First-principles data

Within r2SCAN+rVV10, wurtzite Al0.75Sc0.25N alloyed with Gd at 8.33% of the cation sites (stress-free, one quasi-random Al32Sc12Gd4N48 cell, lowest unconstrained path found for polarization reversal in 48 formula units) (remark: 4f levels left out) is found to have a saddle-point volume per cation site of 23.90 Å³, a transition-state c/a ratio of 1.524 and a calculated E_gap (at the transition state) of 3.1 eV.

wurtzite AlN with Mg on 16.7% of the cation sites and Ta on 8.33% of the cation sites ((0001) film at -1% biaxial strain, one quasi-random Al36Mg8Ta4N48 cell) was studied in r2SCAN+rVV10, where its cell volume divided by the number of cation sites equals 21.72 Å³, its c/a axial ratio equals 1.608, its average internal structural parameter u equals 0.3812 and its half the trace of the in-plane stress tensor (tensile positive) equals -4.0 GPa.

polar orthorhombic (Pca21) ZrO2 with Y on 9.38% of the cation sites and V on 9.38% of the cation sites (stress-free, one quasi-random Zr26Y3V3O64 cell) was studied in r2SCAN+rVV10 (remark: the polar phase is strongly distorted), where its cell volume divided by the number of cation sites equals 34.39 Å³ and its mean anion polar displacement (fluorite reference) equals 0.193 Å.

Lu/Ta co-substituted Pca2₁ Hf0.5Zr0.5O2 (Lu on 12.5% of cation sites, Ta on 12.5% of cation sites) (stress-free, one quasi-random Hf12Zr12Lu4Ta4O64 cell, uniform polarization reversal through the tetragonal structure) was studied in r2SCAN+rVV10, where its saddle-point volume per cation site equals 33.75 Å³ and its calculated E_gap (at the transition state) equals 4.1 eV.

Within r2SCAN+rVV10, wurtzite Al0.67Sc0.33N with oxygen substituted on 6.25% of anion sites and a compensating cation-vacancy concentration of 2.08% of cation sites (stress-free, one quasi-random Al31Sc16N45O3 cell) is found to have a cell volume divided by the number of cation sites of 23.03 Å³, a c/a axial ratio of 1.532 and an average internal structural parameter u of 0.3974.

Within r2SCAN+rVV10, wurtzite AlN alloyed with Sc at 25% of the cation sites ((0001) film at 0% biaxial strain, one quasi-random Al36Sc12N48 cell, lowest unconstrained path found for polarization reversal in 48 formula units) is found to have a saddle-point volume per cation site of 22.59 Å³, a transition-state c/a ratio of 1.563 and a calculated E_gap (at the transition state) of 3.3 eV.

Within r2SCAN+rVV10, zinc-blende-type GaN alloyed with Ca and Si at cation fractions of 8.33% and 8.33%, respectively (stress-free, one quasi-random Ga40Ca4Si4N48 cell) is found to have a cell volume divided by the number of cation sites of 23.08 Å³.

(Zn, Mo)-codoped AlN in the rocksalt structure (6.25% and 2.08% of cation sites, respectively) (stress-free, one quasi-random Al44Zn3MoN48 cell) was studied in r2SCAN+rVV10, where its cell volume divided by the number of cation sites equals 16.76 Å³.

polar o-HfO2 with 9.38% of the cations replaced by Be and 4.69% of the O sites left vacant as compensation (stress-free, one quasi-random Hf29Be3O61 cell, uniform polarization reversal with oxygen crossing the cation planes, through Pbcm) was studied in r2SCAN+rVV10 (remark: the polar phase is strongly distorted; a more distorted form of the stress-free polar phase is lower; includes an atom's hop to another site), where its saddle-point volume per cation site equals 32.52 Å³ and its calculated E_gap (at the transition state) equals 4.0 eV.

polar o-HfO2 with 12.5% of the cations replaced by In and 3.12% of the O sites left vacant as compensation (stress-free, one quasi-random Hf28In4O62 cell) was studied in r2SCAN+rVV10, where its cell volume divided by the number of cation sites equals 33.43 Å³ and its mean anion polar displacement (fluorite reference) equals 0.247 Å.

Within r2SCAN+rVV10, wurtzite GaN alloyed with B at 4.17% of the cation sites ((0001) film at +3% biaxial strain, one quasi-random Ga46B2N48 cell, lowest unconstrained path found for polarization reversal in 48 formula units) is found to have a saddle-point volume per cation site of 23.39 Å³, a transition-state c/a ratio of 1.580 and a calculated E_gap (at the transition state) of 2.0 eV.

Within r2SCAN+rVV10, wurtzite GaN with Sc on 50% of the cation sites ((0001) film at -1% biaxial strain, one quasi-random Ga24Sc24N48 cell, uniform polarization reversal through the layered hexagonal structure) is found to have a saddle-point volume per cation site of 23.12 Å³, a transition-state c/a ratio of 1.421 and a calculated E_gap (at the transition state) of 1.8 eV.

rock salt-type GaN:Sc (37.5% of cations) (stress-free, one quasi-random Ga30Sc18N48 cell) was studied in r2SCAN+rVV10, where its cell volume divided by the number of cation sites equals 20.26 Å³.

zirconium-doped wurtzite GaN (6.25% of the cation sites) with 2.08% compensating cation vacancies (stress-free, one quasi-random Ga44Zr3N48 cell, lowest unconstrained path found for polarization reversal in 48 formula units) was studied in r2SCAN+rVV10, where its saddle-point volume per cation site equals 23.60 Å³, its transition-state c/a ratio equals 1.633 and its calculated E_gap (at the transition state) equals 1.4 eV.

Within r2SCAN+rVV10, wurtzite AlN with B on 25% of the cation sites, with the dopants filling adjacent basal planes in turn (stress-free, Al36B12N48 cell, lowest unconstrained path found for polarization reversal in 48 formula units) is found to have a saddle-point volume per cation site of 20.06 Å³, a transition-state c/a ratio of 1.558 and a calculated E_gap (at the transition state) of 4.0 eV.

Within r2SCAN+rVV10, polar orthorhombic Hf0.5Zr0.5O2 containing Ge on 3.12% of cation sites and uncompensated V_O on 1.56% of O sites (stress-free, one quasi-random Zr16Hf15GeO63 cell, uniform polarization reversal with oxygen crossing the cation planes, through Pbcm) is found to have a saddle-point volume per cation site of 32.80 Å³ and a calculated E_gap (at the transition state) of 3.2 eV.